r2SCAN meta-GGA gives WRe8C (R3m) a volume of 13.9 Å³ per atom.
r2SCAN meta-GGA predicts that monoclinic Hf9Mg5N14 (No. 12) has a volume of 11.2 Å³ per atom.